Computed values

Q: What does MS-PBEl give for Li2MnBr4 [Cmmm]?
A: The largest local magnetic moment (spin contribution) is 4.526 Bohr magnetons.

Q: What does PBEsol+DMFT give for the (100) surface of VWRu [P4/nmm] (7.6 Å film)?
A: The maximum PM-phase persistent d-shell moment is 0.310 Bohr magnetons, the largest instantaneous d-shell moment m_inst is 1.894 Bohr magnetons and the quasiparticle mass enhancement factor m*/mb is 1.173.

Q: What does LDA give for magnesium substituting for copper (site 1 of 2) in Cu2ZnSnO4 (copper zinc tin oxide) [#25] (substitution level 1/8) (remark: doubtful: it includes the strain energy of another functional's geometry)?
A: The substitution energy E_sub is -4.16 eV.

Task: estimate the r2SCAN result for the (100) surface plane of Rh4Ni3Ge (rhodium nickel germanide) [#139] (3.8 Å thick layer).
Answer: DOS within ~0.2 eV of EF 0.925 states/eV per atom, spin polarization around the Fermi energy -68.25 % and largest local magnetic moment (spin contribution) 1.196 Bohr magnetons